Simulation summary

A surface Zn atom (bonded to 3 O, and to Cl of the adsorbate; level with the adsorbate-free surface's top heavy atom) beside reacted SiMe3Cl (split into C3H9Si (on O) and Cl (on Zn)) on unfunctionalized (10$\bar{1}$0) face of ZnO in the wurtzite structure (at a coverage of 0.75/nm²) was studied in r²SCAN ΔSCF on r²SCAN+rVV10 geometries (remark: its lab check passed, but had no case like this; other products may be lower), where its core-level Zn 2p3/2 binding-energy shift (relative to the substrate's own line) equals 0.30 eV, its initial-state part of the Zn 2p3/2 shift (relative to the substrate's own line) equals 0.19 eV and its final-state (screening) part of the Zn 2p3/2 shift (relative to the substrate's own line) equals 0.11 eV.